Computed values

We ran DFT-HSE06 on AgTeI (C2/m) and found that its calculated Eg is 1.0 eV. When Ba₂CaMgCd₂P₂As₂ (Cm) is calculated with DFT-PBEsol, the calculated Eg is 0.7 eV.